Compound  Symmetry  Functional  ρ [g/cm³]  Decomposition energy ΔE_d (compound minus competing phases) [meV per atom]  Cohesive energy (E_coh) [eV atom⁻¹]  N(E_F) [per eV per atom]
trigonal Mo₂ScLuC₄  P3̄m1, trigonal  DFT (r2SCAN)  8.31  41  6.65  0.58